Calculated properties

[RPBE on rescaled r²SCAN geometries] Cu [Fm3̄m, no. 225], Co_Cu–Co_Cu defect pair, 108 atoms in the defect-free supercell (remark: not checked against measurements; only an order of magnitude, with no vibrational entropy): base-10 logarithm of the mass-action constant for pair formation at 100 °C (dilute solution, concentrations per host atom) = 3.1, base-10 logarithm of the mass-action constant for pair formation at 400 °C (dilute solution, concentrations per host atom) = 2.1